Simulation summary

ordered CdS0.5Se0.5 (No. 115), neutral sulfur-on-selenium antisite, 32 atoms per supercell by HSE06@PBE -> calculated widest DOS gap near the Fermi level EF 1.513 eV, calculated energy of the lowest unoccupied state relative to the highest occupied state 1.513 eV